Calculated properties

Calculations on a TiO2(100) (P4_2/mnm)/monoclinic Ga4GeO8(001) junction with r2SCAN+rVV10 yield an interfacial work of separation of 1.49 J/m2, a shortest interatomic distance across the interface of 1.89 Å and an interface dipole Δ of -0.650 eV.